{"compound": "Sc-Ni-In compound ScNiIn", "space_group": "#51", "method": "r2SCAN", "magnetic moment [μ_B/atom]": 0.00}
{"compound": "Zr25O30SeS19", "space_group": "#79", "method": "HSE06", "magnetic moment [μ_B/atom]": 0.00}
{"compound": "beryllium tetraboride", "space_group": "#62", "method": "r2SCAN", "magnetic moment [μ_B/atom]": 0.00}
{"compound": "Ir2SiTe3", "space_group": "#4", "method": "r2SCAN+rVV10", "magnetic moment [μ_B/atom]": 0.00}
{"compound": "Ru2Ir3Sb5Te5", "space_group": "#7", "method": "r2SCAN+rVV10", "magnetic moment [μ_B/atom]": 0.00}
{"compound": "potassium tantalum molybdenum oxide KTaMoO6", "space_group": "#62", "method": "HSE06", "magnetic moment [μ_B/atom]": 0.00}
{"compound": "ZrRuTe2", "space_group": "Pmna", "method": "r2SCAN", "magnetic moment [μ_B/atom]": 0.00}
{"compound": "molybdenum ruthenium boride MoRuB8", "space_group": "#51", "method": "r2SCAN", "magnetic moment [μ_B/atom]": 0.00}